Calculations on the gas-phase formation of Ti(NH2NH)Br3 and HBr from TiBr4 and N2H4 by protonolysis with CCSD(T)//ωB97X-D3(BJ) (remark: the same calculation in ωB97M-V missed its lab check on activation energies; one step's saddle wasn't found in DFT; its basis overbinds saddles with such heavy atoms, so the barrier is probably too low) yield a transition-state enthalpy at 298 K (relative to the separated reactants, singlet path, step 2 of 2) of -7.2 kJ/mol. Calculations on the gas-phase ligand exchange WOCl4 + AlH(CH3)2 → WH(O)Cl3 + Al(CH3)2Cl with PW6B95-D3(BJ)//ωB97X-D3(BJ) (remark: not checked against measurements; one step's saddle wasn't found in DFT) yield a transition-state enthalpy at 298 K (relative to the separated reactants, singlet path, step 2 of 2) of -98.3 kJ/mol. With PW6B95-D3(BJ)//ωB97X-D3(BJ), we obtain for the gas-phase reaction HfI4 + HOSiH2OSiH2OH → Hf(OSiH2OSiH2OH)I3 + HI (path: proton relay through the neighboring OH; second reactant: a molecular model of a pair of neighbouring silanols; surface modeled: silica) (remark: not checked against measurements; the direct proton transfer may be lower) a transition-state enthalpy at 298 K (relative to the separated reactants, singlet path, step 2 of 2) of -54.6 kJ/mol. Calculations on the gas-phase oxidative addition of H2 to IrCl(CO)2 to form IrH2Cl(CO)2 with PW6B95-D3(BJ)//ωB97X-D3(BJ) (remark: the same calculation in ωB97M-V missed its lab check on activation energies) yield a transition-state enthalpy at 298 K (relative to the separated reactants, singlet path, step 2 of 2) of -17.6 kJ/mol. Calculations on the gas-phase reaction WCl5 + Si(NH2)4 → W(NHSi(NH2)3)Cl4 + HCl (second reactant: a molecular model of an amino group; surface modeled: silicon nitride) with PW6B95-D3(BJ)//ωB97X-D3(BJ) (ωB97X-V for some structures) (remark: not checked against measurements; another of the model's groups binds in the highest saddle, which may lie too low; a far lower saddle may exist; strong spin-orbit coupling is left out) yield a transition-state enthalpy at 298 K (relative to the separated reactants, doublet path, step 1 of 2) of -19.4 kJ/mol. Calculations on the gas-phase reaction Hf(N(CH3)2)3Cp + SiH(NH2)3 → HfH(N(CH3)2)2Cp + Si(NH2)3(N(CH3)2) (second reactant: a molecular model of a hydride on nitride; surface modeled: silicon nitride) with PW6B95-D3(BJ)//ωB97X-D3(BJ) (remark: not checked against measurements) yield a transition-state enthalpy at 298 K (relative to the separated reactants, singlet path, step 1 of 2) of 15.8 kJ/mol. With PW6B95-D3(BJ)//ωB97X-D3(BJ), we obtain for the gas-phase ligand exchange RuCp2 + AlH3 → RuHCp + AlH2Cp (remark: not checked against measurements; one step's saddle wasn't found in DFT) a transition-state enthalpy at 298 K (relative to the separated reactants, singlet path, step 1 of 2) of 63.3 kJ/mol. Calculations on the gas-phase addition MoOF4 + BH3 → MoH(BH2O)F4 with CCSD(T)//ωB97X-D3(BJ) (remark: not checked against measurements; its basis overbinds saddles with such heavy atoms, so the barrier is probably too low) yield a transition-state enthalpy at 298 K (relative to the separated reactants, singlet path, step 2 of 2) of 41.5 kJ/mol. Calculations on the gas-phase ligand exchange Ir(EtCp)(chd) + AlCl3 → Ir(chd)Cl + Al(EtCp)Cl2 (chd: 1,3-cyclohexadiene) with ωB97M-V//ωB97X-D3(BJ) (remark: not checked against measurements) yield a transition-state enthalpy at 298 K (relative to the separated reactants, singlet path, step 1 of 2) of 7.1 kJ/mol. Calculations on the gas-phase ligand exchange Ir(acac)(CO)2 + SiCl4 → IrCl(CO)2 + SiCl3OC(CH3)(CHC(CH3)(O)) (acac: acetylacetonate) with PW6B95-D3(BJ)//ωB97X-D3(BJ) (remark: not checked against measurements) yield a transition-state enthalpy at 298 K (relative to the separated reactants, singlet path, step 2 of 2) of 38.8 kJ/mol. With ωB97M-V//ωB97X-D3(BJ), we obtain for the gas-phase ligand exchange Pt(MeCp)(CH3)3 + Al(CH3)2Cl → Pt(MeCp)(CH3)2Cl + Al(CH3)3 (remark: not checked against measurements) a transition-state enthalpy at 298 K (relative to the separated reactants, singlet path, step 2 of 2) of 80.6 kJ/mol. With PW6B95-D3(BJ)//ωB97X-D3(BJ), we obtain for the gas-phase ligand exchange Ir(acac)(cod) + Si2H6 → IrH(cod) + CH3C(O)CHC(CH3)OSiH2SiH3 (acac: acetylacetonate, cod: 1,5-cyclooctadiene) (remark: not checked against measurements) a transition-state enthalpy at 298 K (relative to the separated reactants, singlet path, step 2 of 2) of 69.7 kJ/mol. With r2SCAN-D4//ωB97X-D3(BJ), we obtain for the vapor-phase ligand metathesis of BBr3 with AlH3 giving BHBr2 and AlH2Br (remark: not checked against measurements) a transition-state enthalpy at 298 K (relative to the separated reactants, singlet path, step 2 of 2) of -116.3 kJ/mol. Calculations on the gas-phase protolysis Ru(EtCp)(dmpd) + HI → Ru(EtCp)I + Hdmpd (Hdmpd: 2,4-dimethyl-1,3-pentadiene, dmpd: 2,4-dimethylpentadienyl) with PBE0-D3(BJ)//ωB97X-D3(BJ) (remark: the same calculation in ωB97M-V missed its lab check on activation energies; a far lower saddle may exist) yield a transition-state enthalpy at 298 K (relative to the separated reactants, singlet path, step 2 of 2) of 6.7 kJ/mol. With ωB97M-V//ωB97X-D3(BJ), we obtain for the gas-phase addition MoO2F2 + HCHO → Mo(HCOO)(OH)F2 (remark: not checked against measurements) a transition-state enthalpy at 298 K (relative to the separated reactants, singlet path, step 1 of 2) of 42.0 kJ/mol. With r2SCAN-D4//ωB97X-D3(BJ), we obtain for the vapor-phase ligand metathesis of TiBr4 with BCl3 giving TiBr3Cl and BBrCl2 (remark: not checked against measurements) a transition-state enthalpy at 298 K (relative to the separated reactants, singlet path, step 2 of 2) of 48.5 kJ/mol. With PW6B95-D3(BJ)//ωB97X-D3(BJ), we obtain for the gas-phase reaction SiCl(CH3)3 + Si(NH2)4 → Si(CH3)3(NH2) + SiCl(NH2)3 (second reactant: a molecular model of an amino group; surface modeled: silicon nitride) (remark: not checked against measurements) a transition-state enthalpy at 298 K (relative to the separated reactants, singlet path, step 1 of 2) of 70.9 kJ/mol. Calculations on the gas-phase oxidative addition of H2 to MoBr4 to form MoH2Br4 with CCSD(T)//ωB97X-D3(BJ) (remark: the same calculation in ωB97M-V missed its lab check on activation energies; part of the path wasn't followed, so the barrier may be higher; its basis overbinds saddles with such heavy atoms, so the barrier is probably too low) yield a transition-state enthalpy at 298 K (relative to the separated reactants, singlet path) of 160.0 kJ/mol. With PW6B95-D3(BJ)//ωB97X-D3(BJ), we obtain for the gas-phase protolysis SiH3N(CH3)2 + HI → SiH3I + HN(CH3)2 (remark: the same calculation in ωB97M-V missed its lab check on activation energies) a transition-state enthalpy at 298 K (relative to the separated reactants, singlet path, step 2 of 2) of -23.0 kJ/mol. Calculations on the gas-phase oxidative addition Ru(C2H5)Cp(CO) + CH4 → RuH(C2H5)(CH3)Cp(CO) with PW6B95-D3(BJ)//ωB97X-D3(BJ) (remark: the same calculation in ωB97M-V missed its lab check on activation energies; a lower saddle may exist) yield a transition-state enthalpy at 298 K (relative to the separated reactants, singlet path, step 1 of 2) of 58.3 kJ/mol. Calculations on the gas-phase oxidative addition of SiH2Cl2 to Ru(CH2CHCH2)2 to form RuH(CH2CHCH2)2(SiHCl2) with ωB97M-V//ωB97X-D3(BJ) (remark: this method missed its lab check on activation energies) yield a transition-state enthalpy at 298 K (relative to the separated reactants, singlet path, step 2 of 2) of -149.1 kJ/mol. With ωB97M-V//ωB97X-D3(BJ), we obtain for the gas-phase silylation Rh(cod)Cp + SiH4 → Rh(SiH3)(cod) + CpH (cod: 1,5-cyclooctadiene) (remark: not checked against measurements; one step's saddle wasn't found in DFT) a transition-state enthalpy at 298 K (relative to the separated reactants, singlet path, step 2 of 2) of 143.7 kJ/mol. With r2SCAN-D4//ωB97X-D3(BJ), we obtain for the ligand-exchange channel of the gas-phase IrF6 + SiH3N(CH3)2 reaction leading to Ir(N(CH3)2)F5 + SiH3F (remark: not checked against measurements; part of the path wasn't followed, so the barrier may be higher; strong spin-orbit coupling is left out) a transition-state enthalpy at 298 K (relative to the separated reactants, doublet path) of -6.0 kJ/mol. Calculations on the vapor-phase ligand metathesis of RhF6 with AlCl3 giving RhClF5 and AlCl2F with PBE0-D3(BJ)//ωB97X-D3(BJ) (remark: not checked against measurements; a lower saddle may exist) yield a transition-state enthalpy at 298 K (relative to the separated reactants, quartet path, step 2 of 2) of -128.9 kJ/mol.